Formula & Space group & Case & Theory & Result \\
\hline
intermetallic HfCo₄Ga₃ & I4/mmm, No. 139 & - & PET-OMat-S (machine-learned potential) & lowest zone-centre optic mode frequency (negative when imaginary) 128.2 1/cm \\
InBiSi₂O₇ & C2, No. 5 & - & rVV10 & electron band mass 1.14 m0 \\
MgHg₂ZnSe₄ (magnesium mercury zinc selenide) & C2, No. 5 & - & MACE-MPA-0 (machine-learned potential) & mean atomic volume 28.0 Å³/atom \\
In₂Al₅As₄P₃ & R3m, No. 160 & at 1 GPa & PBEsol & mean atomic volume 22.9 Å³/atom \\